With DFT (r2SCAN), we obtain for ZnSiN2 (Pmc21) a formation energy of -0.91 eV/atom.

With DFT (r2SCAN), we obtain for Sc5Co2 (C2/c) a formation energy of -0.13 eV/atom.